hydroxylated monoclinic HfO2(001), with 7.6 bridging OH per nm², surface Hf atom (bonded to 6 O, and to F of the adsorbate; 0.9 Å below the adsorbate-free surface's top heavy atom; one of 2 alike) beside reacted F2 (split into 2 × F (on Hf)), coverage 0.95 per nm² by PBEsol ΔSCF on r²SCAN+rVV10 geometries (remark: its lab check passed, but had no case like this; its calibration, in a metal, may not carry over; other products may be lower; less sure for a transition metal in a compound) → Hf 4f7/2 binding energy (referenced to the vacuum level of the adsorbate-free surface, calibrated to one measured line) 20.90 eV